First-principles data

Li2NiZnSb2 (I-42d) was studied in r2SCAN meta-GGA, where its density ρ equals 5.73 g/cm³, its formation energy with respect to competing phases equals 65 meV atom⁻¹, its atomisation energy per atom equals 2.80 eV atom⁻¹ and its density of states at the Fermi energy equals 0.40 per eV per atom.
Within r2SCAN meta-GGA, Pt2AuAl (P4/nmm) is found to have an enthalpy of formation of -0.66 eV atom⁻¹.
the (100) CaSc2Te4 surface (Pnma) was studied in r2SCAN meta-GGA, where its E_vac − E_VBM equals 4.85 eV.
Hf2ZrCN2 (P4/nmm) was studied in r2SCAN meta-GGA, where its magnetic moment per atom equals 0.00 μB/atom.